- MgTaPt₂ (P4/mmm): OFR2 theoretical band gap 0.00 eV
- CsKCeI₅Br (Cm), (1+1) SL: MACE-MPA-0+D3(BJ) (machine-learned potential) highest zone-centre vibration of the computed cell 184.7 cm⁻¹